Calculated properties

Rb₂BiAuCl₆ (P1, triclinic); r2SCAN+rVV10; number of electrons in occupied 4p states per Rb atom 6.0; normalized first moment of the occupied Rb 4p projected density of states about the VBM -9.47 eV; number of electrons in occupied 6s states per Bi atom 2.0; normalized first moment of the occupied Bi 6s projected density of states about the VBM -9.19 eV; number of electrons in occupied 6p states per Bi atom 1.9; number of electrons in occupied 5d states per Au atom 9.6
HPTeO₅ (P1̄, triclinic); r²SCAN; number of electrons in occupied 1s states per H atom 0.3; normalized first moment of the occupied H 1s projected density of states about the VBM -7.68 eV; number of electrons in occupied 3p states per P atom 1.0; normalized first moment of the occupied P 3p projected density of states about the VBM -6.60 eV; number of electrons in occupied 5s states per Te atom 1.8; normalized first moment of the occupied Te 5s projected density of states about the VBM -9.58 eV
Pd₆In₂Te (P6̄2m, hexagonal); r²SCAN; number of electrons in occupied 4d states per Pd atom 9.4; occupied Pd 4d band center relative to the Fermi level -2.79 eV; number of electrons in occupied 5s states per In atom 1.1; occupied In 5s band center relative to the Fermi level -6.08 eV; number of electrons in occupied 5p states per In atom 2.0; occupied In 5p band center relative to the Fermi level -3.33 eV
Hf3NiGa2Al3 (P-62m); r²SCAN; number of electrons in occupied 5d states per Hf atom 3.1; occupied Hf 5d band center relative to the Fermi level -2.65 eV; number of electrons in occupied 3d states per Ni atom 8.8; occupied Ni 3d band center relative to the Fermi level -2.86 eV; number of electrons in occupied 4s states per Ga atom 1.0; occupied Ga 4s band center relative to the Fermi level -7.70 eV
La3Au8Al3 (C2/m); r²SCAN; number of electrons in occupied 5d states per La atom 2.2; occupied La 5d band center relative to the Fermi level -2.92 eV; number of electrons in occupied 4f states per La atom 0.2; occupied La 4f band center relative to the Fermi level -2.48 eV; number of electrons in occupied 5d states per Au atom 9.6; occupied Au 5d band center relative to the Fermi level -5.03 eV
Sc3Co2Cu (P4/mmm); r²SCAN; number of electrons in occupied 3d states per Sc atom 2.0; occupied Sc 3d band center relative to the Fermi level -1.86 eV; number of electrons in occupied 3d states per Co atom 7.9; occupied Co 3d band center relative to the Fermi level -1.92 eV; number of electrons in occupied 3d states per Cu atom 9.7; occupied Cu 3d band center relative to the Fermi level -3.42 eV
Zr₃VZn₈ (R3m, rhombohedral); r²SCAN; number of electrons in occupied 4d states per Zr atom 3.6; occupied Zr 4d band center relative to the Fermi level -1.76 eV; number of electrons in occupied 3d states per V atom 4.0; occupied V 3d band center relative to the Fermi level -1.54 eV; number of electrons in occupied 3d states per Zn atom 9.9; occupied Zn 3d band center relative to the Fermi level -7.52 eV
YIr₃Ge₂ (P6/mmm, hexagonal); r²SCAN; number of electrons in occupied 4p states per Ge atom 2.8; occupied Ge 4p band center relative to the Fermi level -4.89 eV
TiCr₃Ga₂C₂ (P3m1, trigonal); r²SCAN; number of electrons in occupied 3d states per Ti atom 2.8; occupied Ti 3d band center relative to the Fermi level -2.61 eV; number of electrons in occupied 3d states per Cr atom 5.0; occupied Cr 3d band center relative to the Fermi level -2.58 eV; number of electrons in occupied 4s states per Ga atom 1.2; occupied Ga 4s band center relative to the Fermi level -6.31 eV
Cs2Na2ThSe4 (C2/m); r2SCAN+rVV10; number of electrons in occupied 5p states per Cs atom 6.0; normalized first moment of the occupied Cs 5p projected density of states about the VBM -7.96 eV; number of electrons in occupied 6d states per Th atom 2.2; number of electrons in occupied 5f states per Th atom 0.6; normalized first moment of the occupied Th 5f projected density of states about the VBM -0.64 eV; number of electrons in occupied 4p states per Se atom 5.0
Hf4FeCo3 (I4/mmm); r²SCAN; number of electrons in occupied 5d states per Hf atom 3.2; occupied Hf 5d band center relative to the Fermi level -2.52 eV; number of electrons in occupied 3d states per Fe atom 6.9; occupied Fe 3d band center relative to the Fermi level -1.63 eV; number of electrons in occupied 3d states per Co atom 7.8; occupied Co 3d band center relative to the Fermi level -2.40 eV
K₂SmP₂S₇ (C2, monoclinic); r2SCAN+rVV10; number of electrons in occupied 3p states per K atom 6.0; normalized first moment of the occupied K 3p projected density of states about the VBM -13.06 eV; number of electrons in occupied 5d states per Sm atom 1.8; number of electrons in occupied 3p states per P atom 2.9; number of electrons in occupied 3p states per S atom 4.7; normalized first moment of the occupied S 3p projected density of states about the VBM -2.19 eV